Calculated properties

compound	case	method	remark	C_Q(²H) [MHz]	EFG asymmetry parameter η
a-InGaZnO$_4$ (low density, 4.75 g/cc)	H atom (neighbours Ga at 1.53 Å (which has 3 O); nearest O at 2.86 and 2.91 Å) at interstitial H (charge -1; as H on metal; nearest metals Ga at 1.5 Å, Ga at 3.2 Å and In at 4.0 Å)	r2SCAN	such values missed their lab check, which had only other elements; a learned potential made the glass; usually not the lowest form at this charge	0.082	0.01